Computed values

In$_{2}$La$_{3}$Zn(101) in P4/mmm, 10.8 Å thick | WC | density of electronic states g(E) within roughly 0.2 eV on either side of the Fermi level: 1.002 states/eV per atom
cesium dibromoiodide(10$\bar{1}$0) in R$\bar{3}$m, 7.4 Å thick | hybrid DFT (HSE06) | theoretical band-gap energy: 2.96 eV
AuBaGeIn$_{2}$ in I4mm | hybrid DFT (HSE06) (remark: doubtful: it includes the strain energy of another functional's geometry) | heat of formation: -0.55 eV/atom
cadmium metaniobate in Amm2 | WC (remark: doubtful: it includes the strain energy of another functional's geometry) | heat of formation: -2.26 eV/atom
Ag$_{2}$Se$_{3}$Si(100) in Cmc2$_{1}$, 12.0 Å thick | hybrid DFT (HSE06) | specific surface energy: 0.08 J/m²
ordered LaAl$_{0.75}$In$_{0.25}$O in I4mm | vdW-DF-C09 (remark: doubtful: it includes the strain energy of another functional's geometry) | alloy formation enthalpy from the P4/nmm parent compounds LaInO and LaAlO: 1.508 meV/atom
Ti2Si3 in Fmmm, As substituting for Si (site 1 of 2), 1 in 18 | r2SCAN+SOC | density of electronic states g(E) within roughly 0.4 eV on either side of the Fermi level: 0.357 states/eV per atom
MnNi$_{7}$Pd$_{3}$Pt in Pmm2 | PET-OMat-S (machine-learned potential) | volume: 12.6 Å3/atom
FeLiO$_{6}$Pb$_{2}$ in R3, neutral V$_\text{Li}$ center, 40-atom supercell | DFT (r2SCAN) | mean radial displacement of the defect's first coordination shell (positive outward): 0.096 Å | largest atomic shift in the host crystal: 0.187 Å
Pt$_{2}$Ru in I4/mmm | WC | density of electronic states g(E) within roughly 0.2 eV on either side of the Fermi level: 1.441 states/eV per atom | average Fermi velocity: 3.915 10⁵ m/s
Mg$_{3}$Sc$_{12}$Zr in P4/mmm | hybrid DFT (HSE06) | density of electronic states g(E) within roughly 0.4 eV on either side of the Fermi level: 1.015 states/eV per atom
CoGeIrMn in F$\bar{4}$3m, Ag$_\text{Ir}$ center, 1 of 8 replaced | PET-OMat-S (machine-learned potential) | ΔE$_{sub}$: 1.78 eV
Ga$_{2}$Pd$_{6}$Sc(110) in C2/m, 7.7 Å thick | HISS | density of electronic states g(E) within roughly 0.2 eV on either side of the Fermi level: 0.388 states/eV per atom
InMg$_{7}$ in Fm$\bar{3}$m, Sn$_\text{In}$ center, 1 of 8 replaced | DFT-PBEsol | density of electronic states g(E) within roughly 0.4 eV on either side of the Fermi level: 0.417 states/eV per atom
Co$_{4}$Fe$_{5}$Ni(101) in P4/m, 10.3 Å thick | DFT-PBEsol | density of electronic states g(E) within roughly 0.2 eV on either side of the Fermi level: 0.817 states/eV per atom | spin polarization near the Fermi level: -60.39 % | maximum spin magnetic moment on a single atom: 2.955 μ_B
CrF$_{4}$Na$_{2}$ in P2$_{1}$/c | r2SCAN+rVV10 | net spin moment: 0.57 Bohr magnetons per atom
Au$_{2}$Si$_{2}$Yb(100) in I4/mmm, 4.3 Å thick | HSE03 (remark: doubtful: it includes the strain energy of another functional's geometry) | specific surface energy: 1.01 J/m²
Mg$_{2}$ScY$_{3}$(101) in P4/mmm, 3.5 Å thick | v2-sregTM | theoretical band-gap energy: 0.00 eV
delta′-dititanium nitride, Sb$_\text{Ti}$ center, 1 of 20 replaced | hybrid DFT (HSE06) (remark: doubtful: it includes the strain energy of another functional's geometry) | ΔE$_{sub}$: 4.66 eV
CGeTi$_{2}$ in R$\bar{3}$m, neutral Ge$_\text{Ti}$ center, relative to the pure elements, supercell of 28 atoms | DFT-PBEsol | E$_{f}$: 3.70 eV
Fe$_{2}$Ge$_{2}$Th(101) in I4/mmm, 3.8 Å thick | DFT-PBEsol | theoretical band-gap energy: 0.00 eV
MnS$_{4}$Y$_{2}$ in I4$_{1}$/amd | DD-r2SCANH | theoretical largest energy gap near the Fermi level: 2.441 eV | theoretical E$_{gap}$ (HOMO-LUMO): 2.441 eV | maximum spin magnetic moment on a single atom: 4.528 μ_B
NbCrTe5 in P21/m, (100) surface, 8.8 Å film | DFT-PBEsol | specific surface energy: 0.61 J/m²
GeS2 in P42/nmc | r2SCAN+D3(BJ) (remark: doubtful) | imaginary part of the refractive index at 589 nm: 0.029 | imaginary part of the refractive index at 193 nm: 2.091
Au$_{4}$LaY, (101)-oriented slab, film thickness ~10 Å | TASK | WF: 3.79 eV
AuCa$_{5}$Zn$_{4}$ in P4/mmm, Sr$_\text{Ca}$ center (site 2 of 3), x_Sr = 10% | DFT (r2SCAN) | a-axis lattice constant: 3.661 Å | c: 18.37 Å | mean dopant-site bond length (CN = 8): 3.246 Å | volumetric strain based on volume per atom: 1.576 %
AgRhSr$_{4}$ in C2/c | r2SCAN+D3(BJ)-ATM | theoretical band-gap energy: 0.00 eV
Al$_{3}$Ca$_{2}$Pd in P6$_{3}$/mmc | DFT (r2SCAN) | a-axis lattice constant: 5.596 Å | c: 8.892 Å
AlNiTa$_{4}$ in P4/mcc, neutral He$_\text{i}$ center, 24-atom supercell | DFT (r2SCAN) | largest atomic shift in the host crystal: 0.184 Å
Ca$_{2}$Ir$_{3}$V(10$\bar{1}$0) in P6$_{3}$/mmc, 9.5 Å thick | DFT (r2SCAN) | specific surface energy: 1.59 J/m²
rubidium copper trichloride(100) in I4/mcm, 3.5 Å thick | DFT-PBEsol (remark: doubtful: the k-mesh, or the interpolation on it, may be too coarse) | density of electronic states g(E) within roughly 0.2 eV on either side of the Fermi level: 0.009 states/eV per atom
AgScSrTe$_{3}$(100) in P2$_{1}$/m, 16.2 Å thick | AM05 | theoretical lowest direct band-gap energy E$_{dir}$: 0.602 eV